Calculated properties

Formula; Symmetry; observed; Theory; Result
PtSiTa; Pnma; -; DFT (r2SCAN); "calculated density 14.84 g/cm3; formation energy with respect to competing phases -32 meV per atom; E_coh 6.82 eV per atom; electronic DOS g(E_F) 0.48 per eV per atom"
Be4Ir4OsPt; P4/mmm; -; DFT (r2SCAN); "calculated density 17.15 g/cm3; formation energy with respect to competing phases 4 meV per atom; E_coh 6.28 eV per atom; electronic DOS g(E_F) 0.33 per eV per atom"
AsTe3Tl3; R3m; -; r²SCAN+rVV10; "calculated density 7.58 g/cm3; formation energy with respect to competing phases 20 meV per atom; E_coh 2.74 eV per atom"
C3GaY; P6/mmm; -; DFT (r2SCAN); "calculated density 4.82 g/cm3; formation energy with respect to competing phases 49 meV per atom; E_coh 6.27 eV per atom; electronic DOS g(E_F) 0.14 per eV per atom"
BaP2S6Sn; P2_1; -; r²SCAN+rVV10; "calculated density 3.46 g/cm3; formation energy with respect to competing phases 8 meV per atom; E_coh 4.03 eV per atom"
SbSi; P4/nmm; -; DFT-PBEsol; "calculated density 5.81 g/cm3; electronic DOS g(E_F) 0.49 per eV per atom"
TiNbCCl2; P3m1; -; DFT (r2SCAN); "calculated density 4.45 g/cm3; formation energy with respect to competing phases 12 meV per atom; E_coh 5.68 eV per atom; electronic DOS g(E_F) 0.24 per eV per atom"
CsCl-type ammonium chloride; P-43m; NH4Cl (solid, Pm-3m): density = 1.527 g/cm³ (298 K, cubic); r²SCAN+D4; "calculated density 1.61 g/cm3; formation energy with respect to competing phases -85 meV per atom"
BiCsO7Ta2; Pmc2_1; -; DFT (r2SCAN); "calculated density 7.87 g/cm3; formation energy with respect to competing phases 19 meV per atom; E_coh 6.10 eV per atom"
Bi2MgNi2Zr; P-4m2; -; r²SCAN+rVV10; "calculated density 9.08 g/cm3; formation energy with respect to competing phases 7 meV per atom; E_coh 4.20 eV per atom; electronic DOS g(E_F) 0.02 per eV per atom"
CaZn; Pm-3m; CaZn (CrB type, Cmcm): density = 3.23 g/cm³ (X-ray density, X-ray diffraction); DFT (r2SCAN); "calculated density 3.59 g/cm3; formation energy with respect to competing phases 22 meV per atom; E_coh 2.01 eV per atom; electronic DOS g(E_F) 0.60 per eV per atom"
double perovskite Ba2MgMoO6; -; -; DFT (r2SCAN); "calculated density 6.14 g/cm3; formation energy with respect to competing phases -38 meV per atom; E_coh 5.74 eV per atom"